Computed values

non-crystalline InGaZnO<sub>4</sub>, O atom (neighbours Ga at 1.95 Å (which has 4 O), In at 2.15 Å (5 O), In at 2.20 Å (5 O), In at 2.31 Å (5 O)), quenched, defect-free, sample ID 1, 1 eV broadening applied, energy calibrant: measured ZnO peak / r²SCAN with half a core hole (remark: such values missed their lab check; a learned potential made the glass) / O K-edge XAS peak position (5th of 5 peaks) 545.2 eV